Compound	Symmetry	Case	Functional	Result	measured
orthorhombic Si$_4$TiZr	Amm2	-	DFT (r2SCAN)	lattice parameter a 3.614 Å; lattice constant b 3.604 Å; cell parameter along the c axis 14.26 Å	-
tetragonal gallium monoarsenide	I-4m2	Si substituting for Ga (SiGa), biaxial ε$_∥$ = -2% on (001), 6.25% Si	DFT-PBE	lattice parameter a 3.997 Å; cell parameter along the c axis 5.897 Å; avg. dopant–NN distance (4 neighbors) 2.423 Å; change in cell volume per atom 0.486 %	-
rhombohedral Cd$_2$ClI$_3$	R-3m	-	r2SCAN+D3(BJ)	lattice parameter a 8.301 Å; cell parameter along the c axis 20.52 Å	-
anatase hafnium dioxide	-	-	DFT-PBEsol	lattice parameter a 3.973 Å; cell parameter along the c axis 10.46 Å; ρ 8.467 g/cm³; mean nearest-neighbour (NN) spacing 2.048 Å; minimum interatomic distance 2.048 Å	HfO2 (phase not stated): density = 10.108 g/cm³ (X-ray diffraction)
rhombohedral CdMgTe$_2$	R3m	-	DFT-PBE	lattice parameter a 4.648 Å; cell parameter along the c axis 22.69 Å	-
ZrSnSe4	-	Sb substituting for Sn in a sheet, 1 in 6	DFT-PBEsol	lattice parameter a 3.719 Å; lattice constant b 6.694 Å; vertical distance between the top and bottom atoms 3.340 Å; avg. dopant–NN distance (6 neighbors) 2.738 Å; relative variation of the area per atom 0.238 %	-
monoclinic GeSi$_3$W$_2$	Cm	-	DFT (r2SCAN)	lattice parameter a 8.533 Å; lattice constant b 3.241 Å; cell parameter along the c axis 6.487 Å; β (conventional cell) 112.3 deg	-
trigonal MoS$_3$SeW	P3m1	-	PBE+D3(BJ)	lattice parameter a 3.181 Å; cell parameter along the c axis 12.28 Å	-
trigonal C$_2$Na$_2$Pd	P-3m1	Au substituting for Pd (AuPd), on 1 of 6 sublattice sites	DFT-PBEsol	lattice parameter a 4.464 Å; cell parameter along the c axis 5.211 Å; avg. dopant–NN distance (2 neighbors) 1.975 Å; change in cell volume per atom 0.262 %	-
monoclinic CSi$_3$	Pm	Al substituting for Si (AlSi) (site 9 of 9), on 1 of 18 sublattice sites	DFT-PBEsol	lattice parameter a 6.153 Å; lattice constant b 3.331 Å; cell parameter along the c axis 8.705 Å; avg. dopant–NN distance (3 neighbors) 2.073 Å; change in cell volume per atom 1.323 %	-
Mg4S2SeTe	Imma	As substituting for S (site 1 of 2), 1 in 8	DFT-PBEsol	lattice parameter a 7.644 Å; lattice constant b 10.92 Å; cell parameter along the c axis 7.783 Å; avg. dopant–NN distance (6 neighbors) 2.762 Å; change in cell volume per atom 0.683 %	-
Ce1 Fe2 La1 Si2	P4mm, tetragonal	Sr_La defect, 1 out of 4	DFT-PBEsol	lattice parameter a 4.034 Å; cell parameter along the c axis 6.872 Å; avg. dopant–NN distance (10 neighbors) 3.188 Å; change in cell volume per atom 0.803 %	-
orthorhombic B$_2$MnV	Amm2	-	DFT-PBEsol	lattice parameter a 2.923 Å; lattice constant b 2.987 Å; cell parameter along the c axis 7.733 Å; ρ 6.270 g/cm³; mean nearest-neighbour (NN) spacing 1.977 Å; minimum interatomic distance 1.773 Å	-
monoclinic CrMoO$_5$S	Pm	-	PBE+D3(BJ)	lattice parameter a 4.292 Å; lattice constant b 6.195 Å; cell parameter along the c axis 5.555 Å; ρ 3.147 g/cm³; mean nearest-neighbour (NN) spacing 1.723 Å; β (conventional cell) 111.7 deg	-
orthorhombic diindium pentatelluride	Cmc2$_1$	-	PBE+D3(BJ)	lattice parameter a 4.308 Å; lattice constant b 16.24 Å; cell parameter along the c axis 13.28 Å	-
trigonal stannous iodide	P-3m1	-	PBE+D3(BJ)	lattice parameter a 4.470 Å; cell parameter along the c axis 6.967 Å; ρ 5.131 g/cm³; mean nearest-neighbour (NN) spacing 3.187 Å; mean interatomic distance between tin and its 6 nearest neighbouring atoms 3.187 Å	SnI2 (monoclinic, C2/m): density = 5.28 g/cm³
monoclinic O$_7$Si$_2$SnZn	C2	-	DFT-PBEsol	lattice parameter a 6.527 Å; lattice constant b 8.350 Å; cell parameter along the c axis 4.715 Å	-
trigonal Bi$_2$GeSb$_2$Te$_7$	P3m1	Zn substituting for Sb (ZnSb) (site 2 of 2), on 1 of 6 sublattice sites	rev-vdW-DF2	lattice parameter a 4.320 Å; cell parameter along the c axis 23.80 Å; avg. dopant–NN distance (6 neighbors) 3.140 Å; change in cell volume per atom -0.825 %	-
hexagonal La2O3	P-3m1	-	DFT-PBE	lattice parameter a 3.938 Å; cell parameter along the c axis 6.182 Å	a = 3.94 Å (hP5)
monoclinic MoS$_4$Te$_4$W$_3$	Pm	As substituting for S (AsS) (site 2 of 4), on 1 of 8 sublattice sites	r2SCAN+D3(BJ)	lattice parameter a 6.119 Å; lattice constant b 3.310 Å; cell parameter along the c axis 13.24 Å; avg. dopant–NN distance (3 neighbors) 2.522 Å; change in cell volume per atom -0.535 %	-
layered hexagonal aluminium nitride	P6$_3$/mmc	-	DFT-PBE	lattice parameter a 3.316 Å; cell parameter along the c axis 4.200 Å	-
monoclinic AgAl$_6$	C2/m	Cu substituting for Ag (CuAg), on 1 of 4 sublattice sites	DFT-PBEsol	lattice parameter a 9.153 Å; lattice constant b 4.026 Å; cell parameter along the c axis 6.204 Å; avg. dopant–NN distance (12 neighbors) 2.798 Å; change in cell volume per atom -1.427 %	-
laitakarite (Bi$_4$Se$_3$)	R-3m	S substituting for Se (SSe) (3-fold site), on 1 of 12 sublattice sites	PBE+D3(BJ)	lattice parameter a 4.272 Å; cell parameter along the c axis 39.29 Å; avg. dopant–NN distance (3 neighbors) 2.786 Å; change in cell volume per atom -0.627 %	-
monoclinic B$_6$N$_5$P	Cm	S substituting for N (SN) (site 3 of 5), on 1 of 15 sublattice sites	DFT-PBE	lattice parameter a 10.16 Å; lattice constant b 2.692 Å; cell parameter along the c axis 6.514 Å; avg. dopant–NN distance (4 neighbors) 1.869 Å; change in cell volume per atom 3.775 %	-